| formula | symmetry | system | method | remark | spin density integrated over the atom's Voronoi cell [electrons] |
|---|---|---|---|---|---|
| diamond cubic Si | Fd-3m | Zn on Si's site next to Zn on Si's site, charge -1, spin 1/2, about C2h symmetry, nucleus: Si with 4 Si at 2.35 to 2.36 Å, 3.81 Å from the atom with the most spin, mean of 4 alike | DD-PBE0 on HSE06 geometries | probably depends on the cell's size | 0.016 |